First-principles data

According to rev-vdW-DF2, the sublimation Cu3(C5HF6N2)3(s) → Cu3(C5HF6N2)3(g) (C5HF6N2 has SMILES FC(F)(F)c1cc(C(F)(F)F)[n-]n1) (2 formula units per primitive cell of the P-1 molecular crystal) (remark: this method missed its lab check on differences between like compounds) has a change in zero-point vibrational energy (ZPVE) upon sublimation of -2.9 kJ/mol.